DFT results

Task: estimate the SevenNet-0 (machine-learned potential) result for orthorhombic Zn$_8$Ag$_2$Ir(001) (space group Immm) (slab thickness = 5.7 Å).
Answer: surface energy γ 0.82 J m-2

Task: estimate the PBEsol result for tetragonal VMoTiO$_6$ (space group P4$_2$nm).
Answer: density of electronic states g(E) within roughly 0.4 eV on either side of the Fermi level 0.434 states/eV per atom

Task: estimate the BLYP result for tetragonal AuPtW(100) (space group P4/nmm) (slab thickness = 4.2 Å) (remark: doubtful: it includes the strain energy of another functional's geometry).
Answer: surface energy γ 1.24 J m-2

Q: What does WC give for the (001) surface of CaMgIn (space group P4/nmm) (16.4 Å film) (remark: doubtful: it includes the strain energy of another functional's geometry)?
A: The surface energy γ is 0.62 J m-2.

Q: What does HSE12s give for monoclinic Sn$_3$Pd$_2$Sr$_3$(010) (space group C2/m) (slab thickness = 7.0 Å) (remark: doubtful: it includes the strain energy of another functional's geometry)?
A: The surface energy γ is 1.02 J m-2.

Q: What does SCAN+rVV10 give for silver on the tellurium site (6-fold site) in rhombohedral Te$_4$O$_9$ (space group R-3) (site fraction 1/8)?
A: The substitution energy is 6.86 eV.

Q: What does HSE06 give for the neutral uranium vacancy in tetragonal potassium uranate (space group I4/mmm) (35-atom supercell, elemental reference states) (remark: doubtful: it includes the strain energy of another functional's geometry)?
A: The defect formation energy is 23.76 eV.

Q: What does HSE06 give for orthorhombic Sn$_2$PdLa(100) (space group Cmcm) (slab thickness = 9.0 Å)?
A: The density of electronic states g(E) within roughly 0.2 eV on either side of the Fermi level is 0.399 states/eV per atom.

Q: What does PET-MAD-S 1.6 (machine-learned potential) give for monoclinic ZrMgLi$_2$S$_4$ (space group P2/m)?
A: The bulk elastic modulus is 55 GPa.

Q: What does HSE06 give for hexagonal AlAgZr(10-10) (space group P-62m) (slab thickness = 11.7 Å)?
A: The computed energy band gap is 0.00 eV.

Q: What does HSE06 give for the neutral oxygen vacancy (site 3 of 3) in monoclinic ZrY$_2$O$_5$ (space group C2/c) (32-site supercell)?
A: The computed maximum gap around the Fermi energy is 3.658 eV and the computed energy separation between the highest filled and lowest empty states is 2.217 eV.

Task: estimate the r2SCAN+rVV10 result for magnesium on the silicon site in L21 Fe$_2$MnSi (site fraction 1/8) (remark: doubtful: it includes the strain energy of another functional's geometry).
Answer: substitution energy 4.12 eV

Q: What does DD-r2SCANH give for monoclinic Cu$_2$RbCs$_3$P$_2$ (space group Pm)?
A: The computed maximum gap around the Fermi energy is 1.889 eV and the computed energy separation between the highest filled and lowest empty states is 1.889 eV.

Q: What does PBEsol give for Y4RuIr2 (space group R-3m)?
A: The density of electronic states g(E) within roughly 0.2 eV on either side of the Fermi level is 0.476 states/eV per atom, the Hill shear modulus is 39.90 GPa, the VRH-averaged elastic modulus E is 106.5 GPa, the elastic stiffness coefficient c$_{11}$ is 157.5 GPa, the elastic stiffness coefficient c$_{12}$ is 80.10 GPa and the elastic stiffness coefficient c$_{13}$ is 87.49 GPa.

Task: estimate the r²SCAN result for the (100) surface of TiMoN (space group P4/nmm) (6.1 Å film).
Answer: surface energy γ 2.87 J m-2

Q: What does r²SCAN give for an atomically thin sheet of monoclinic gallium(III) selenide (space group C2/m) (1L nanosheet)?
A: The computed E$_g$^dir is 1.689 eV.
Experimentally, bulk Ga2Se3 (α, sphalerite, F-43m) has a smallest direct gap of 2.1 eV.